| Compound | Symmetry | Case | Theory | Remark | Result |
|---|---|---|---|---|---|
| monoclinic Cd<sub>3</sub>Zn<sub>3</sub>S<sub>4</sub>Se<sub>2</sub> | C2, no. 5 | (100) facet, d<sub>slab</sub> = 12.1 Å | HSE06 | - | ionization energy 6.53 eV |
| monoclinic InTaO<sub>3</sub> | C2/m, no. 12 | (100) facet, d<sub>slab</sub> = 9.5 Å | HSE06 | - | theoretical band gap 1.48 eV |
| LiLaGe2 | Pnma | (001) surface, 5.4 Å film | r2SCAN+SOC | - | ionization energy 3.26 eV |
| cubic Mg<sub>6</sub>NiO<sub>8</sub> | Fm-3m, no. 225 | - | HSE06 | - | theoretical gap between filled and empty levels 3.196 eV |
| orthorhombic Mg<sub>8</sub>PdAu<sub>2</sub> | Immm, no. 71 | - | v2-sregTM | - | density of states within about 0.4 eV of the Fermi level 0.339 states/eV per atom |
| tetragonal NbZn<sub>2</sub>Ga | P4/mmm, no. 123 | Va<sub>Nb</sub><sup>0</sup> defect, 32-atom supercell, elemental reference states | PET-MAD-S 1.6 (machine-learned potential) | - | formation energy 1.46 eV |
| orthorhombic Cd<sub>3</sub>Se<sub>2</sub>Te | Imm2, no. 44 | (100) facet, d<sub>slab</sub> = 13.2 Å | r2SCAN+SOC | - | ionization energy 5.68 eV |
| BaRuTeO6 | P312 | - | r2SCAN+rVV10 | - | volume 15.2 Å³ per atom |
| tetragonal Ti<sub>5</sub>Ru<sub>4</sub>Zn | P4/mmm, no. 123 | (110) facet, d<sub>slab</sub> = 8.6 Å | PBEsol | - | density of states within about 0.2 eV of the Fermi level 0.810 states/eV per atom |
| CaCu2Si | P63/mmc | (10-10) surface, 3.5 Å film | PBEsol | - | surface energy 1.51 J/m² |
| In5AlP5As | Cm | neutral O interstitial, 36-atom cell, from the pure elements | PBEsol | - | formation energy -2.33 eV |
| monoclinic Ge<sub>3</sub>SnSiC<sub>3</sub> | Cm, no. 8 | - | PBEsol | - | energy of mixing from Ge3Si2C3 and Ge3Sn2C3 in the Fmm2 structure -9.283 meV/atom |
| tetragonal Pt<sub>2</sub>Ni<sub>3</sub> | I4/mmm, no. 139 | (110) facet, d<sub>slab</sub> = 5.7 Å | HSE06 | - | theoretical band gap 0.00 eV |
| monoclinic Hf<sub>3</sub>ZrCo<sub>4</sub>Zn<sub>2</sub> | C2, no. 5 | - | PET-OMat-S (machine-learned potential) | - | transverse speed of sound in a polycrystal 1.961 km/s; elastic Debye temperature 263.3 K |
| X1-Lu<sub>2</sub>SiO<sub>5</sub> | - | Hf<sub>Lu</sub> defect (site 2 of 2), 1 of 8 replaced | PBEsol | doubtful: differences from other cells or methods may come from unequal k-meshes, smearings or other settings | largest spin moment on one atom 0.237 μB |
| monoclinic Sr<sub>2</sub>PtZn | P2<sub>1</sub>/m, no. 11 | (100) facet, d<sub>slab</sub> = 5.8 Å | HISS | - | work function 2.98 eV |